Computed values

Within PBEsol on HSE06 geometries, a defect pair of a substitutional fluorine impurity at the oxygen site and a substitutional nitrogen impurity at the oxygen site in monoclinic ZrO₂ (charge -1, spin 1/2, on the O site with 4 Zr at a mean 2.21 Å and the O site with 3 Zr at a mean 2.09 Å, about C1 symmetry, nucleus: Zr with 7 O at 2.05 to 2.30 Å, 3.3 Å from the atom with the most spin) (remark: hardly checked against measurements for such a metal; much of the isotropic part may be the PAW potential's error; the isotropic part is numerically unsure by about 3 MHz; the orbital term is left out, and may be large; the isotropic part lacks core polarization) is found to have a ⁹¹Zr isotropic hyperfine coupling constant of 10.3 MHz.